Simulation summary

NbCu3 (Pm-3m); DFT-r2SCAN (remark: without LO-TO splitting); top zone-centre optical mode 193 cm-1
Na₇TaO₆ (R3, rhombohedral); r2SCAN+D3(BJ); m_e* 0.46 m_e
Zr₆Ti₄AgAu (I4/mmm, tetragonal); HISS; density of states N(E) averaged over approximately E_F ± 0.4 eV 0.763 states/eV per atom
MgHgTe2 (Pmn21); TPSS; m_e* 0.06 m_e
Mg₄ZrAg (P4/mmm, tetragonal); DFT-HSE06; min. optical phonon freq. at Γ (imag. as negative) 74.12 cm-1
NaFeSe3 (R-3); DFT-HSE06; computed bandgap energy 0.0 eV
LaFClI (R3m), +0.75% biaxial strain in the (0001) plane; rVV10; computed minimum direct energy gap 2.781 eV
ZrIrBi (F4̄3m, cubic); PET-OMAD-S (machine-learned potential); heat of formation -0.6 eV per atom